{"formula": "amorphous InGaZnO4 with a low mass density of 5.53 g cm⁻³", "case": "O atom (bonded to 1 In and 3 Zn at 1.92 to 2.12 Å), quenched sample no. 3, free of defects", "xc": "HSE06 on r²SCAN geometries", "remark": "such values missed their lab check; a learned potential made the glass; the sign means little, as η is near 1", "NQCC C_Q for ¹⁷O [MHz]": 1.47}